Task: estimate the r²SCAN result for SnSi4C (space group P3m1).
Answer: density of electronic states g(E) within roughly 0.2 eV on either side of the Fermi level 0.160 states/eV per atom

Q: What does GGA-PBE give for AgMo (space group Cmmm)?
A: The density of electronic states g(E) within roughly 0.2 eV on either side of the Fermi level is 0.698 states/eV per atom and the ⟨v_F⟩ is 5.608 10⁵ m/s.

Q: What does GGA-PBE give for AlBiTi2O6 (space group P4/mmm) (remark: doubtful)?
A: The density of electronic states g(E) within roughly 0.2 eV on either side of the Fermi level is 0.071 states/eV per atom.

Q: What does GGA-PBEsol give for TaHfCN (space group P3m1)?
A: The density of electronic states g(E) within roughly 0.2 eV on either side of the Fermi level is 0.664 states/eV per atom and the ⟨v_F⟩ is 3.229 10⁵ m/s.

Task: estimate the GGA-PBEsol result for B2 NiMn (space group Pm-3m) (on the lattice of NiAl).
Answer: density of electronic states g(E) within roughly 0.2 eV on either side of the Fermi level 0.783 states/eV per atom, spin polarization near E_F -64.61 % and largest local spin magnetic moment μ_spin 3.407 Bohr magnetons

Task: estimate the GGA-PBE result for B2 TiRu (space group Pm-3m).
Answer: density of electronic states g(E) within roughly 0.2 eV on either side of the Fermi level 0.257 states/eV per atom and ⟨v_F⟩ 7.063 10⁵ m/s

Task: estimate the r²SCAN result for TaGe (space group R-3m).
Answer: density of electronic states g(E) within roughly 0.2 eV on either side of the Fermi level 0.698 states/eV per atom and ⟨v_F⟩ 5.185 10⁵ m/s

Task: estimate the r²SCAN+rVV10 result for TiWSSe3 (space group P3m1) (biaxially strained by -4.5% in the (0001) plane, cell otherwise fixed).
Answer: density of electronic states g(E) within roughly 0.2 eV on either side of the Fermi level 0.235 states/eV per atom

Task: estimate the SCAN result for GeGa2Te4 (space group I-4m2) (on the lattice of GeSc2Te4).
Answer: density of electronic states g(E) within roughly 0.2 eV on either side of the Fermi level 0.564 states/eV per atom

Q: What does GGA-PBEsol give for TiSb (space group P63/mmc)?
A: The density of electronic states g(E) within roughly 0.2 eV on either side of the Fermi level is 0.675 states/eV per atom.

Task: estimate the DFT-LDA result for Al5Co3Ni2 (space group P-6m2) (at the lattice parameters of Ru2Co3Al5).
Answer: density of electronic states g(E) within roughly 0.2 eV on either side of the Fermi level 0.973 states/eV per atom, spin polarization near E_F -59.31 % and largest local spin magnetic moment μ_spin 1.740 Bohr magnetons

Task: estimate the PBE+D3(BJ) result for Zr2SSeTe2 (space group P3m1) (remark: doubtful).
Answer: density of electronic states g(E) within roughly 0.2 eV on either side of the Fermi level 0.211 states/eV per atom

Q: What does SCAN give for TiZr2HfN4 (space group C2/m)?
A: The density of electronic states g(E) within roughly 0.2 eV on either side of the Fermi level is 0.363 states/eV per atom.

Q: What does GGA-PBEsol give for HfNbCN (space group R3m) (+3% biaxial strain in the (0001) plane)?
A: The density of electronic states g(E) within roughly 0.2 eV on either side of the Fermi level is 0.351 states/eV per atom, the ⟨v_F⟩ is 6.544 10⁵ m/s, the elastic strain energy is 32.86 meV/atom and the mean in-plane normal stress in the tension-positive convention is 15.18 GPa.

Q: What does GGA-PBEsol give for Bi5Cd (space group P-62m) (6 GPa) (remark: doubtful)?
A: The density of electronic states g(E) within roughly 0.2 eV on either side of the Fermi level is 0.546 states/eV per atom.

Task: estimate the PBE+SOC result for Ti (space group Im-3m).
Answer: density of electronic states g(E) within roughly 0.2 eV on either side of the Fermi level 2.307 states/eV per atom and ⟨v_F⟩ 2.948 10⁵ m/s

Q: What does DFT-LDA give for Si3GeSn2 (space group Cm)?
A: The density of electronic states g(E) within roughly 0.2 eV on either side of the Fermi level is 0.067 states/eV per atom.

Q: What does AM05 give for AgAuO (space group F-43m)?
A: The density of electronic states g(E) within roughly 0.2 eV on either side of the Fermi level is 0.995 states/eV per atom and the ⟨v_F⟩ is 1.412 10⁵ m/s.

Task: estimate the GGA-PBEsol result for HfTiNb2C2N2 (space group P3m1).
Answer: density of electronic states g(E) within roughly 0.2 eV on either side of the Fermi level 0.236 states/eV per atom

Task: estimate the SCAN result for AgCuAl (space group Imm2).
Answer: density of electronic states g(E) within roughly 0.2 eV on either side of the Fermi level 0.214 states/eV per atom and ⟨v_F⟩ 11.44 10⁵ m/s

Task: estimate the r²SCAN result for Ta2C (space group R-3m).
Answer: density of electronic states g(E) within roughly 0.2 eV on either side of the Fermi level 0.578 states/eV per atom and ⟨v_F⟩ 3.834 10⁵ m/s

Q: What does GGA-PBEsol give for Si2GeSn (space group P3m1)?
A: The density of electronic states g(E) within roughly 0.2 eV on either side of the Fermi level is 0.121 states/eV per atom.

Task: estimate the r²SCAN result for Zr2S3Te (space group P3m1) (+3% biaxial strain in the (0001) plane).
Answer: density of electronic states g(E) within roughly 0.2 eV on either side of the Fermi level 0.306 states/eV per atom

Q: What does GGA-PBE give for cubic perovskite NbSrO3 (space group Pm-3m) (uniaxial [001] strain of +2%)?
A: The density of electronic states g(E) within roughly 0.2 eV on either side of the Fermi level is 0.256 states/eV per atom, the elastic strain energy is 4.075 meV/atom and the tension-positive uniaxial stress is 5.007 GPa.

Task: estimate the GGA-PBE result for Al2Ni (space group P-3m1).
Answer: density of electronic states g(E) within roughly 0.2 eV on either side of the Fermi level 0.419 states/eV per atom and ⟨v_F⟩ 5.755 10⁵ m/s

Q: What does PBE+D3(BJ) give for PtTe (space group R-3m)?
A: The density of electronic states g(E) within roughly 0.2 eV on either side of the Fermi level is 0.478 states/eV per atom and the ⟨v_F⟩ is 8.287 10⁵ m/s.

Task: estimate the r²SCAN result for PbLi (space group P4/mmm).
Answer: density of electronic states g(E) within roughly 0.2 eV on either side of the Fermi level 0.335 states/eV per atom, ⟨v_F⟩ 14.12 10⁵ m/s, Hill-averaged shear modulus G_H 13.70 GPa, E_Hill 36.41 GPa, elastic constant C44 16.50 GPa and Poisson's ratio (Voigt–Reuss–Hill average) 0.329

Q: What does GGA-PBE give for a 2D sheet of WNbTe4 (uniaxial strain of +3% in the sheet plane, transverse to the shortest primitive vector)?
A: The density of electronic states g(E) within roughly 0.2 eV on either side of the Fermi level is 0.694 states/eV per atom, the elastic strain energy is 7.662 meV/atom and the uniaxial stress as force per unit width (positive for tension) is 2.045 N/m.

Q: What does DFT-LDA give for LaRh2As2 (space group P4/nmm) (-1.5% biaxial strain in the (001) plane)?
A: The density of electronic states g(E) within roughly 0.2 eV on either side of the Fermi level is 0.627 states/eV per atom.

Task: estimate the GGA-PBE result for Ge2C (space group P-3m1).
Answer: density of electronic states g(E) within roughly 0.2 eV on either side of the Fermi level 0.248 states/eV per atom

Q: What does GGA-PBEsol give for SnMgAs2 (space group R3m) (uniaxial [0001] strain of +1.5%) (remark: doubtful)?
A: The density of electronic states g(E) within roughly 0.2 eV on either side of the Fermi level is 0.076 states/eV per atom.

Task: estimate the AM05 result for SiGe (space group P6_3/mmc).
Answer: density of electronic states g(E) within roughly 0.2 eV on either side of the Fermi level 0.342 states/eV per atom, ⟨v_F⟩ 11.72 10⁵ m/s and energy relative to zinc blende 253.9 meV/atom